DFT results

h-BN [P63/mmc], Si on B's site, at the measured lattice, charge 0, spin 1/2, about C3v symmetry, nucleus: B with 3 N at 1.45 Å, 4.05 Å from the atom with the most spin, mean of 3 alike by HSE06 (remark: in a test radical the isotropic part was over 25% off the all-electron value) → principal ¹¹B hyperfine value (smallest in size) -0.53 MHz, principal ¹¹B hyperfine value (middle in size) -0.59 MHz, principal ¹¹B hyperfine value (largest in size) 0.82 MHz, core-polarization part of the isotropic ¹¹B hyperfine coupling 0.05 MHz